Calculated properties

* gaseous HfCl4(SMe2), name: tetrachloro(dimethyl sulfide)hafnium: binary-encounter-Bethe (BEB) theory on Hartree-Fock orbitals with an ωB97M-V threshold (remark: not checked against measurements; Hartree-Fock's electronic state may differ from DFT's) total ionization cross section at an incident electron energy of 100 eV 23.4 Å², total ionization cross section at an incident electron energy of 200 eV 18.3 Å², total ionization cross section at an incident electron energy of 500 eV 10.6 Å², total ionization cross section at an incident electron energy of 1000 eV 6.36 Å²
* gaseous SiH3OO, name: silylperoxyl radical: binary-encounter-Bethe (BEB) theory on Hartree-Fock orbitals with an ωB97M-V threshold (remark: not checked against measurements) total ionization cross section at an incident electron energy of 100 eV 6.27 Å², total ionization cross section at an incident electron energy of 200 eV 5.21 Å², total ionization cross section at an incident electron energy of 500 eV 3.17 Å², total ionization cross section at an incident electron energy of 1000 eV 1.95 Å²